| Formula | System | Method | Remark | ¹⁷⁷Hf isotropic hyperfine parameter a_iso [MHz] | Axial part (A∥ − A_iso)/2 of the ¹⁷⁷Hf hyperfine tensor [MHz] |
|---|---|---|---|---|---|
| monoclinic HfO2 | hafnium interstitial, charge -1, spin 1/2, about C1 symmetry, nucleus: Hf with 7 O at 2.08 to 2.32 Å and 1 Hf at 2.61 Å, 2.61 Å from the atom with the most spin | PBEsol on HSE06 geometries | hardly checked against measurements for such a metal; the orbital term is left out, and may be large; the isotropic part lacks core polarization | -6.76 | 3.38 |